{"compound": "a Ga vacancy near the interface of SiO2 on the polar faces of Al0.25Ga0.75N", "system": "0.8 Å into the Al0.25Ga0.75N from interface 1, the metal face, (0001), of Al0.25Ga0.75N against SiO2, at a site bonded to 3 N + 1 O", "method": "HISS", "remark": "one site in one model; includes a wider rearrangement of the stack; the same calculation in HSE06 missed its lab check", "ε(+2/+1) − E_VBM, Al0.25Ga0.75N [eV]": 2.30, "ε(+1/-2) − E_VBM, Al0.25Ga0.75N [eV]": 2.65}
{"compound": "amorphous In-Ga oxide (In:Ga = 1:5)", "system": "14 O atoms (those within 4 Å of the defect) at an O vacancy holding one H (charge +1; as H on metal; the missing O was bonded to 3 Ga; nearest metals Ga at 1.7 Å, Ga at 2.1 Å, Ga at 2.2 Å, Ga at 3.4 Å and Ga at 3.6 Å)", "method": "DFT (r2SCAN)", "remark": "not checked against measurements; a learned potential made the glass; the structure isn't a minimum in HSE06; without the cell's charged background, about 0.2 eV higher per unit of positive charge", "average initial-state O 1s core-level binding energy shift relative to the same atoms in the defect-free structure [eV]": 0.26}
{"compound": "Ti–O bond cleavage in TiF3-OTi(OH)3 (a cluster model of TiO2) by HF2⁻ in aqueous solution", "system": "explicit solvation by 3 further H2O, 1 mol dm⁻³ etchant, mechanism in which the metal first coordinates the new ligand", "method": "ωB97M-V/C-PCM//B3LYP-D4", "remark": "this method missed its lab check; the change with temperature is unreliable; the metal has fewer neighbors than in many solids, so may react far more easily than its film; the metal may hold too few waters; ωB97M-V's barriers on metals are below measured ones; forms with a further bridge, which can be much lower, were left out", "log10(k_Eyring/s⁻¹) per bond at 80 °C with 1 mol/L etchant": 2.5}
{"compound": "protolytic elimination of CH4 from GaH2(CH3) + H2 to form GaH3 in the gas phase", "method": "ωB97M-V//ωB97X-D3(BJ)", "Eckart tunneling correction factor for the highest transition state at 100 °C": 7.6, "Eckart tunneling correction factor for the highest transition state at 200 °C": 2.9, "Eckart tunneling correction factor for the highest transition state at 300 °C": 2, "Eckart tunneling correction factor for the highest transition state at 400 °C": 1.6}
{"compound": "Nb2N", "space_group": "#162", "system": "C_i diffusion, resting state C_N plus kicked-out N, rate-limiting saddle of three-dimensional migration, CN = 4 Nb, off-lattice host N", "method": "DFT (r2SCAN)", "closest C-Nb contact [Å]": 1.95, "C offset from the closest perfect-lattice N position (a vacancy) [Å]": 1.53, "site-to-site distance d for the C jump [Å]": 2.24}
{"compound": "ZrSiO4", "space_group": "#141", "system": "Sb_Si center", "method": "DFT (r2SCAN)", "remark": "this charge state isn't settled", "Bader charge of the Sb atom in charge state -3 [e]": 1.34}
{"compound": "near-interface C_O plus H in an a-Al2O3/a-InGaZnO4 stack", "system": "1.2 Å deep in a-InGaZnO4, measured from interface 1", "method": "hybrid DFT (HSE06)", "remark": "one site in one model; includes a wider rearrangement of the stack; an unsure charge correction; its depth differs with its charge; the passivant doesn't stay bonded at the defect; not checked against measurements", "passivation reaction energy at the midgap Fermi level of amorphous InGaZnO4, chemical potential set by H2 molecules (negative if exothermic) [eV]": -1.41}
{"compound": "a-SiO2 surface at a coverage of 4.1 OH/nm²", "system": "band of the rock of CH3 bonded to O (6 modes per cell) at the reacting site after the step O-H* + Si(nPr)(OMe)3 → O-Si(OMe)3* + C3H8, computational cell 1.5 nm² in area", "method": "rev-vdW-DF2", "remark": "not checked against measurements; one small patch, and a learned potential made the glass; the product may have lower forms", "integrated IR absorption intensity per cell, polarised along the surface normal [km/mol]": 19}
{"compound": "single Bi adatom at a type-A step edge (square microfacet) of Ru(0001)", "method": "RPBE", "remark": "the same calculation in r2SCAN+rVV10 missed its lab check on metal adatoms", "E_ads at the step foot (vs. free atom, negative = bound) [eV]": -4.373}
{"compound": "the reaction CH3NH* → CH3* + NH* on Al-terminated Ni2Al3(10-11)", "method": "harmonic transition-state theory on rev-vdW-DF2", "remark": "this method missed its lab check on barriers", "log10 kf(200 °C) in s⁻¹": -8.3, "log10 kf(300 °C) in s⁻¹": -4.4, "log10 kf(400 °C) in s⁻¹": -1.6, "log10 of the reverse rate coefficient in s⁻¹ per surface site at 300 °C, for unit coverages of the reacting species": -12.7}
{"compound": "F/Si(100)-(2×1) (1 ML, one F per dimer atom)", "system": "surface F atom (bonded to Si, and to Hf of the adsorbate; 0.1 Å above the adsorbate-free surface's top heavy atom) beside intact adsorbed HfCp(NMe2)3, areal coverage of 0.85 per square nanometer", "method": "PBEsol ΔSCF on r2SCAN+rVV10 geometries", "remark": "its lab check passed, but had no case like this; partly dissociated, with a bond stretched by over 18%; at best metastable, as a reacted form is lower", "F 1s BE (vs. E_vac of the adsorbate-free surface, one-point calibration to experiment) [eV]": 690.70}
{"compound": "TiN", "space_group": "Fm-3m", "system": "B step (close-packed, with a triangular microfacet) on the Ti-ended (111) surface, unreconstructed, one layer high, from the vicinal (221) surface with terraces 8.6 Å wide, second lowest-energy edge termination in PBEsol at midway chemical potentials, whose least coordinated atom is Ti with 2 neighbours, with 0.33 fewer N atoms per period than the crystal and its terraces would have", "method": "LDA on rescaled PBEsol geometries", "remark": "such dipoles came out smaller than the few measured ones", "step-edge dipole p_step per unit cell along the step (positive if the work function drops) [D]": 0.482}
{"compound": "baddeleyite-type HfO2", "system": "S_O-W_Hf associate, charge 0, spin 1, on the O site with 3 Hf at a mean 2.08 Å, about C1 symmetry, nucleus: Hf with 7 O at 2.04 to 2.26 Å, 3.35 Å from the atom with the most spin", "method": "hybrid DFT (HSE06)", "remark": "hardly checked against measurements for such a metal; the isotropic part lacks core polarization", "¹⁷⁷Hf Fermi contact hyperfine interaction [MHz]": 5.61, "¹⁷⁷Hf anisotropic hyperfine parameter b (A∥ = a + 2b) [MHz]": 0.24}
{"compound": "amorphous indium gallium zinc oxide with an atomic ratio of In:Ga:Zn = 1:3:6", "system": "Zn atom (bonded to 4 O; 2.47 Å from the defect) at an O vacancy (charge +2; the missing O was bonded to 1 Ga and 2 Zn; nearest metals Zn at 1.8 Å, Ga at 2.4 Å, Zn at 2.5 Å, Zn at 2.7 Å and Ga at 2.8 Å)", "method": "DFT (r2SCAN)", "remark": "not checked against measurements; a learned potential made the glass; includes a lasting rearrangement of the glass; without the cell's charged background, about 0.2 eV higher per unit of positive charge; with the core hole its sign may differ", "initial-state zinc 1s core-electron binding energy minus its mean value in the film without defects [eV]": 0.31, "initial-state contribution to the Zn 1s binding energy shift, referenced to the same atom with no defect present [eV]": 0.32}
{"compound": "baddeleyite (ZrO2)", "system": "Ni_Zr center, charge -1, spin 1/2, about C1 symmetry, nucleus: Zr with 7 O at 2.05 to 2.30 Å, 3.8 Å from the atom with the most spin", "method": "hybrid DFT (HSE06)", "integrated spin magnetization in the atom's Voronoi volume [electrons]": -0.001, "s contribution to the site's PAW-sphere spin magnetisation [electrons]": -0.001, "site-projected net spin of p character (PAW sphere) [electrons]": -0.001}
{"compound": "aqueous oxidation of the Si-Si bond of SiF3-SiF3 (a cluster model of silicon) by peracetic acid", "system": "+3 explicit H₂O, c(etchant) = 1 mol/L, stepwise oxidation, alternative to the most favorable path found", "method": "LC-ωPBE-D3(BJ)/SMD//B3LYP-D4", "remark": "this method missed its lab check", "effective activation Gibbs energy at 25 °C (maximum rise above the lowest preceding minimum, reactants included) [kJ/mol]": 44.1}
{"compound": "[CH3][N]1[Si]2[N]([CH3])[C]12[CH3](ads) → cyclo[C(CH3)(NCH3)N(CH3)Si](ads) on Co(0001)", "method": "RPBE//rev-vdW-DF2", "remark": "further bonds break past the saddle; the top lies below the separated reactants or products", "forward barrier Ea,fwd, referenced to the adsorbed reactant [eV]": 0.69}
{"compound": "gaseous AlH3(thf)", "system": "name: trihydrido(tetrahydrofuran)aluminium", "method": "binary-encounter-Bethe (BEB) theory on G0W0 levels//ωB97X-D3(BJ)", "remark": "not checked against measurements", "peak position of the electron-impact ionization cross section [eV]": 71}
{"compound": "pristine Ni(111)", "system": "ordered monolayer of the thiol C8H18S (R-SH → RS* + ½ H2, R = octyl), 1-molecule cell, 4.81 molecules/nm²", "method": "rev-vdW-DF2", "remark": "this kind of calculation missed its lab check; such tilts were far too large", "tail-group tilt (from surface normal) [deg]": 36}
{"compound": "zinc oxide", "system": "Tc atom occupying a Zn lattice site, charge +2, spin 1/2, about Cs symmetry, nucleus: Zn with 4 O at 1.92 to 2.10 Å, 3.04 Å from the atom with the most spin, mean of 2 alike", "method": "PBEsol on HSE06 geometries", "remark": "the ground state is unsure; the isotropic part lacks core polarization", "isotropic hyperfine coupling constant of ⁶⁷Zn [MHz]": 5.25, "axial hyperfine parameter b(⁶⁷Zn) (where A∥ = a + 2b) [MHz]": 0.33}
{"compound": "the gas-phase ligand exchange TaH2(CH3)Cl2 + SiH4 → TaH3Cl2 + SiH3CH3", "method": "PW6B95-D3(BJ)//ωB97X-D3(BJ)", "remark": "not checked against measurements", "enthalpy change of the reaction at 298 K [kJ/mol]": 2.5}
{"compound": "CH3NCH2 adsorbed on Si-terminated Mo3Si(110) precovered with 14.8 N per nm²", "system": "1.35 nm² cell", "method": "rev-vdW-DF2", "remark": "the surface itself rearranges; the layer rearranges into a lower form than its reference; the layer has a lower arrangement that the search missed; may include a further rebuilding of the surface", "shortest C–Si bond length between adsorbate and surface [Å]": 1.91, "shortest N–Si bond length between adsorbate and surface [Å]": 1.71, "d_max(C-H) within the adsorbate [Å]": 1.11, "d_max(C-N) within the adsorbate [Å]": 1.47}
{"compound": "an N vacancy near the interface of amorphous Al2O3 on amorphous Si3N4", "system": "4.1 Å into the amorphous Si3N4 from interface 2, at a site bonded to 2 Si", "method": "TASK", "remark": "one site in one model; a metastable level in HSE06; the glass itself may hold the carrier; its rebonding leaves an atom further out short of a bond; not converged with the cell's size; the same calculation in HSE06 missed its lab check", "Et − Ev (+3/+2), a-Si3N4 [eV]": 0.09}
{"compound": "CH3CH(CH2)NCHCH* → CH3CH(CH)NCHCH* + H* on the Ni/Si-terminated NiSi(010) surface (lattice parameters b < a < c)", "method": "harmonic transition-state theory on RPBE//rev-vdW-DF2", "log10 kf(200 °C) in s⁻¹": -0.1, "log10 kf(300 °C) in s⁻¹": 2.2, "log10 kf(400 °C) in s⁻¹": 3.9, "log10 of the reverse rate coefficient in s⁻¹ per surface site at 300 °C, for unit coverages of the reacting species": 6.7}